Calculated properties

| Formula | Space group | Case | Functional | Remark | Energy relative to the P3m1 order [meV/atom] |
|---|---|---|---|---|---|
| Au2SnBi | P-6m2 | P-6m2 order with 100% unlike pairs | r2SCAN+D3(BJ) | doubtful: it includes the strain energy of another functional's geometry | 2.961 |